Calculated properties

Crystal & System & Method & Remark & Ge 2p core-level shift relative to the perfect crystal [eV] \\
\hline
diamond-cubic Ge & V$_{Ge}$-F$_{i}$ complex, at the measured lattice, charge +1, atom: Ge with 1 F at 1.84 Å and 3 Ge at 2.42 to 2.46 Å, 1.8 Å from the defect & HSE06 ΔSCF on r²SCAN geometries & such values missed their lab check; one k-point can split like atoms by about 0.3 eV & 0.83 \\